First-principles data

C4H8AgNO3S2 in P21/c
functional: DFT-HSE06
computed minimum vertical gap between the valence and conduction bands: 3.88 eV
computed band-gap energy (incl. SOC): 3.87 eV

triclinic WDyO4Br in P-1
functional: DFT-r2SCAN
remark: 4f levels left out
computed minimum vertical gap between the valence and conduction bands: 3.19 eV
computed band-gap energy (incl. SOC): 2.88 eV
computed lowest direct bandgap including spin-orbit interaction: 3.11 eV

triclinic FeTlSbF6 in P1
functional: r2SCAN+U
computed minimum vertical gap between the valence and conduction bands: 3.28 eV
computed band-gap energy (incl. SOC): 3.05 eV

monoclinic C6H4N6O8Pb3 in C2/c
functional: DFT-HSE06
computed minimum vertical gap between the valence and conduction bands: 4.68 eV
computed band-gap energy (incl. SOC): 4.41 eV
computed lowest direct bandgap including spin-orbit interaction: 4.41 eV